{"formula": "clean (11-20) face of GaN", "case": "neutral Be atom on Ga's site, 1.14 nm² cell", "xc": "r²SCAN+rVV10", "average Be–host bond length in the topmost atomic layer [angstrom]": 1.66, "bond length averaged over all bonds from a second-atomic-layer Be atom to the host lattice [angstrom]": 1.79, "average bond length between Be in the third atomic layer and its host neighbors [angstrom]": 1.83, "⟨d(Be–host)⟩, layer 4 [angstrom]": 1.82, "mean length of the Be atom's bonds to the host in the fifth atomic layer [angstrom]": 1.83}